According to revTPSS, MgCdO2 (space group P4/mmm) (remark: doubtful: it includes the strain energy of another functional's geometry) has an energy of mixing from MgO and CdO in the Fm-3m structure of 146.0 meV/atom.